First-principles data

HSE predicts that CoPd3 (space group P4/mmm) (+1% biaxial strain in the (001) plane) has a lowest ω_opt(Γ) (< 0 if imaginary) of 95.81 cm-1.
r²SCAN predicts that TaCu2In (space group Fm-3m) (+1% biaxial strain in the (110) plane) has a lowest ω_opt(Γ) (< 0 if imaginary) of 130.8 cm-1.
HISS+SOC predicts that Pt3Al (space group Pm-3m) has a lowest ω_opt(Γ) (< 0 if imaginary) of 118.4 cm-1.
GGA-PBEsol predicts that InGa4As2Sb3 (space group Imm2) (+1% biaxial strain in the (001) plane) has a lowest ω_opt(Γ) (< 0 if imaginary) of 40.90 cm-1.
HSE predicts that GeSe2 (space group Pa-3) has a lowest ω_opt(Γ) (< 0 if imaginary) of -78.39 cm-1.
GGA-PBEsol gives KNaSn2Bi2 (space group P4mm) a lowest ω_opt(Γ) (< 0 if imaginary) of 34.84 cm-1.
r²SCAN predicts that Rb2Li2ThO4 (space group C2/m) has a lowest ω_opt(Γ) (< 0 if imaginary) of 50.59 cm-1, a mean clamped-ion dielectric constant of 3.079 and a mean long-wavelength refractive index of 1.755.
HSE predicts that CdSbP (space group C2) (+1.5% uniaxial strain along [100], other dimensions held) has a lowest ω_opt(Γ) (< 0 if imaginary) of 51.03 cm-1.
GGA-PBEsol gives Ta3PtN (space group Pm-3m) a lowest ω_opt(Γ) (< 0 if imaginary) of 89.59 cm-1.
HSE gives NbGa3 (space group I4/mmm) (+1.6% uniaxial strain along [001], other dimensions held) a lowest ω_opt(Γ) (< 0 if imaginary) of 87.86 cm-1.
CHGNet 0.3.0 (machine-learned potential) gives ZnPd2Cu (space group Fm-3m) (+1.6% biaxial strain in the (110) plane, other dimensions held) a lowest ω_opt(Γ) (< 0 if imaginary) of 93.85 cm-1.
r²SCAN predicts that Ga7P2As3Sb2 (space group R3m) has a lowest ω_opt(Γ) (< 0 if imaginary) of 33.31 cm-1.
r²SCAN gives cadmium metaborate (space group Cccm) a lowest ω_opt(Γ) (< 0 if imaginary) of 47.65 cm-1, a mean clamped-ion dielectric constant of 3.255 and a mean long-wavelength refractive index of 1.804.
DFT-LDA gives chalcopyrite zinc tin arsenide (space group I-42d) (+0.5% biaxial strain in the (001) plane) a lowest ω_opt(Γ) (< 0 if imaginary) of 63.48 cm-1.
GGA-PBEsol predicts that TiO2-II (space group Pbcn) has a lowest ω_opt(Γ) (< 0 if imaginary) of 145.1 cm-1, a mean clamped-ion dielectric constant of 7.439 and a mean long-wavelength refractive index of 2.727. As measured, TiO2 (orthorhombic) has a refractive index of 2.586 (293 K). As measured, TiO2 (rutile, P42/mnm) has an electronic permittivity of 7.37 (weighted mean over directions).
r²SCAN predicts that HfFeCoGa (space group F-43m) has a lowest ω_opt(Γ) (< 0 if imaginary) of 196.3 cm-1.